At the r2SCAN level, the (113) surface of NaCuTe in P4/nmm shows a surface energy per unit area of 0.3 J/m^2.
According to r2SCAN+rVV10, Bi1 S6 Sb3(10-2) surface in P2_1/m has a surface energy per unit area of 0.3 J/m^2.